According to PBEsol, Pb8Se3S3Te2 (#22) (remark: doubtful: the cell and its end members may not have kept one structure) has a mixing energy relative to Pb4Se3Te and Pb4S3Te in the Fmmm structure of 12.66 meV/atom.